Relaxed structures from a DFT study of Cu(dmap)2 adsorbed on Al-terminated θ-CuAl2(001) precovered with 16.4 H per nm²

They can include metastable forms and reference structures, such as a clean host or a free molecule. Learned potentials proposed many of the starting structures, and made any amorphous part.

A slab (Al80Cu30H30), relaxed in rev-vdW-DF2 with the first 60 atoms held:
140
Lattice="13.5152 0 0 0 13.5152 0 0 0 27.5" pbc="T T F"
Al 2.275 0.068 6
Al 5.474 0.428 6
Al 13.447 2.275 6
Al 3.131 2.635 6
Al 7.681 2.771 6
Al 10.88 3.131 6
Al 5.338 4.978 6
Al 8.537 5.338 6
Al 13.087 5.474 6
Al 2.771 5.834 6
Al 10.744 7.681 6
Al 0.428 8.041 6
Al 4.978 8.177 6
Al 8.177 8.537 6
Al 2.635 10.384 6
Al 5.834 10.744 6
Al 10.384 10.88 6
Al 0.068 11.24 6
Al 8.041 13.087 6
Al 11.24 13.447 6
Cu 0 0 7.218
Cu 9.461 1.352 7.218
Cu 5.406 2.703 7.218
Cu 1.352 4.055 7.218
Cu 10.812 5.406 7.218
Cu 6.758 6.758 7.218
Cu 2.703 8.109 7.218
Cu 12.164 9.461 7.218
Cu 8.109 10.812 7.218
Cu 4.055 12.164 7.218
Al 3.987 0.924 8.435
Al 7.186 1.284 8.435
Al 11.736 1.419 8.435
Al 1.419 1.779 8.435
Al 9.393 3.627 8.435
Al 12.591 3.987 8.435
Al 3.627 4.122 8.435
Al 6.826 4.482 8.435
Al 1.284 6.33 8.435
Al 4.482 6.69 8.435
Al 9.033 6.826 8.435
Al 12.232 7.186 8.435
Al 6.69 9.033 8.435
Al 9.889 9.393 8.435
Al 0.924 9.529 8.435
Al 4.122 9.889 8.435
Al 12.096 11.736 8.435
Al 1.779 12.096 8.435
Al 6.33 12.232 8.435
Al 9.529 12.591 8.435
Cu 0 0 9.653
Cu 9.461 1.352 9.653
Cu 5.406 2.703 9.653
Cu 1.352 4.055 9.653
Cu 10.812 5.406 9.653
Cu 6.758 6.758 9.653
Cu 2.703 8.109 9.653
Cu 12.164 9.461 9.653
Cu 8.109 10.812 9.653
Cu 4.055 12.164 9.653
Al 7.682 2.845 10.728
Al 10.975 3.148 10.739
Al 8.534 5.318 10.7
Al 0.396 7.915 10.688
Al 2.302 0.094 10.848
Al 5.423 0.459 10.794
Al 3.104 2.654 10.845
Al 10.693 7.684 10.77
Al 5.897 10.858 10.817
Al 0.106 11.242 10.846
Al 13.483 2.273 10.854
Al 5.305 4.934 10.879
Al 13.068 5.407 10.874
Al 2.736 5.795 10.881
Al 4.908 7.928 10.905
Al 8.076 8.568 10.914
Al 2.607 10.326 10.879
Al 10.295 10.704 10.867
Al 8.069 13.085 10.886
Al 11.375 0.277 11.043
H 10.933 12.18 11.325
H 5.333 9.44 11.471
Cu 9.404 1.388 12.149
Cu 5.283 2.697 12.122
Cu 1.263 4.05 12.141
Cu 10.843 5.419 12.119
Cu 6.747 6.623 12.14
Cu 2.673 8.024 12.095
Cu 12.075 9.396 12.087
Cu 4.04 12.157 12.09
Cu 0.144 13.459 12.131
Cu 8.119 10.839 12.184
Al 7.042 1.253 12.827
H 12.689 10.715 12.77
H 3.217 10.951 12.806
Al 9.25 3.798 12.859
Al 9.14 6.961 12.875
Al 12.456 7.178 12.988
Al 0.857 9.349 12.959
Al 1.474 1.852 13.14
Al 3.453 4.2 13.215
Al 4.441 6.553 13.227
Al 6.233 12.163 13.219
Al 1.423 6.29 13.435
Al 1.876 12.211 13.425
Al 9.277 12.731 13.428
H 4.568 12.874 13.419
H 9.78 2.194 13.488
Al 12.694 4.431 13.521
Al 6.395 4.457 13.462
H 5.342 9.399 13.537
Al 9.992 9.678 13.45
H 10.839 12.047 13.493
Al 12.41 1.405 13.612
H 7.484 6.698 13.564
H 11.794 2.91 13.765
H 6.783 0.078 14.03
H 2.787 1.184 13.966
H 8.075 4.087 13.999
Al 6.93 9.75 14.028
H 1.206 10.629 13.969
Al 12.419 12.272 13.964
H 9.509 8.069 14.054
Al 3.778 8.974 14.058
Al 4.34 1.89 14.224
H 0.374 1.894 14.495
H 3.514 3.349 14.729
H 4.496 7.488 14.681
H 6.228 11.261 14.681
H 11.863 0.347 14.788
H 2.049 6.159 14.922
H 10.276 10.171 14.948
H 2.213 12.659 14.921
H 5.96 4.503 15.014
H 8.91 12.924 14.973
H 12.859 4.688 15.095
H 7.345 8.918 15.315
H 3.296 9.806 15.321
H 12.875 11.542 15.297
H 4.955 1.207 15.519
